the gas-phase dissociation SnH2Cl2 → SnHCl2 + H; r2SCAN-D4//ωB97X-D3(BJ) (remark: not checked against measurements); bond cleavage energy at 0 K 2.88 eV
gas-phase dissociation AlCl(NMe2) → AlCl + NMe2; PBE0-D3(BJ)//ωB97X-D3(BJ) (remark: not checked against measurements); bond cleavage energy at 0 K 1.92 eV
the gas-phase dissociation AsH2(SiMe3) → AsH2 + SiMe3; PBE0-D3(BJ)//ωB97X-D3(BJ) (remark: not checked against measurements); bond cleavage energy at 0 K 2.91 eV
the gas-phase dissociation AsOI2 → AsOI + I; CCSD(T)//ωB97X-D3(BJ) (remark: not checked against measurements); bond cleavage energy at 0 K 0.30 eV